{"compound": "gas-phase dissociation Si(SiMe3)Cl2 → SiCl2 + SiMe3", "method": "B2GP-PLYP-D3(BJ)//ωB97X-D3(BJ)", "remark": "not checked against measurements", "bond dissociation energy D_0 [eV]": 1.85}
{"compound": "the gas-phase dissociation Nb(O)H3 → Nb(O)H2 + H", "method": "B2GP-PLYP-D3(BJ)//ωB97X-D3(BJ)", "remark": "not checked against measurements", "bond dissociation energy D_0 [eV]": 2.88}
{"compound": "gas-phase dissociation B(tBu)Cl2 → B(tBu)Cl + Cl", "method": "r²SCAN-D4//ωB97X-D3(BJ)", "remark": "not checked against measurements", "bond dissociation energy D_0 [eV]": 5.08}
{"compound": "the gas-phase dissociation SrH → Sr + H", "method": "CCSD(T)//ωB97X-D3(BJ)", "remark": "not checked against measurements", "bond dissociation energy D_0 [eV]": 1.63}